Calculated properties

| Formula | System | Theory | Quadrupole coupling eQVzz/h of ⁶⁹Ga [MHz] | Net spin on the atom (in its Voronoi cell) [electrons] |
|---|---|---|---|---|
| wurtzite gallium nitride | Mn_Ga–Ge_Ga center, charge +1, spin 2, about C1 symmetry, nucleus: Ga with 4 N at 1.93 to 1.98 Å, 3.18 Å from the atom with the most spin | r2SCAN on HSE06 geometries | 10.1 | 0.009 |